Calculated properties

| Compound | Space group | Case | Method | Formation energy [eV] |
|---|---|---|---|---|
| Ga4Al2N3P3 | No. 3 | neutral phosphorus monovacancy (V_P) (next to 2 Al and 2 Ga), 24 atoms per supercell, pure elements as reference | r²SCAN+rVV10 | 1.64 |